Computed values

| Crystal | Functional | Zn–Cl bond distance (reacting bond, first reactant) [angstrom] | Zn–Cl Mayer bond order in the first reactant (reacting bond) | Hirshfeld charge of Zn in the first reactant [e] | Length of the hydrogen–oxygen bond that reacts in the second reactant [angstrom] | Mayer's bond order for the reacting hydrogen-oxygen bond in the second-listed reactant |
|---|---|---|---|---|---|---|
| gas-phase proton-transfer reaction ZnCl2 + H2O2 → Zn(OOH)Cl + HCl | ωB97X-D3(BJ) | 2.08 | 1.10 | 0.56 | 0.97 | 0.98 |